Computed values

crystal & system & theory & remark & result \\
\hline
otherwise H-passivated Si(001)-(2×1) surface & band of the umbrella of GeH3 bonded to Ge (one mode per cell) at the reacting site after the step GeH4(g) → GeH3* + H* (at the two atoms of one dimer (bare Si and bare Ge)), cell area 2.4 nm² & rev-vdW-DF2 & the product may have lower forms & harmonic normal-mode frequency 744 1/cm \\
hydroxylated α-cristobalite SiO$_{2}$(101) (single silanols, 4.9 OH/nm²) & band of the O-H stretch of hydrogen-bonded OH bonded to Si (one mode per cell) at the reacting site after the step O-H* + RuCp2 → O-Ru(C5H5)* + CpH, cell area 1.6 nm² & r2SCAN+rVV10 & such values missed their lab check in r2SCAN+rVV10; the product may have lower forms & harmonic normal-mode frequency 3530 1/cm; harmonic freq. (deuterated, H → D) 2574 1/cm \\